Calculated properties

Formula; Symmetry; System; Method; Remark; Result
orthorhombic Er2ScAs3; Immm; hydrogen interstitial; r2SCAN+rVV10; 4f moments left out; "Eb of one added H atom -0.97 eV; ΔV on adding one H atom 1.2 Å^3; total magnetic moment of the cell with one extra H atom relative to the pristine cell 0.00 μB"
NbCu2Au15In2; Pm; -; HSE; -; volume 17.4 Å^3/atom